First-principles data

## an O vacancy with added 2 H near the interface of orthorhombic Hf0.5Zr0.5O2(100) on amorphous SiO2, 0.7 Å into the orthorhombic Hf0.5Zr0.5O2 from interface 1
HSE06 results
remark: one site in one model; a metastable level; the passivant doesn't stay bonded at the defect; its depth differs with its charge; this method missed its lab check
transition level above valence band of orthorhombic Hf0.5Zr0.5O2 (+4/+3): 3.73 eV
transition level above valence band of orthorhombic Hf0.5Zr0.5O2 (+3/+2): 1.57 eV